Computed values

| formula | space group | functional | result |
|---|---|---|---|
| Pb3GeS4 | Pm-3m | r2SCAN | formation enthalpy -0.47 eV atom⁻¹ |
| CuBaH3 | Pm-3m, cubic | r2SCAN | average volume per atom 11.9 A^3/atom |
| NaBP2O7 | P21/c | r²SCAN+rVV10 | average volume per atom 11.9 A^3/atom |
| PdFeKO4 | P2/m, monoclinic | r2SCAN | net magnetic moment μ 0.71 Bohr magnetons per atom |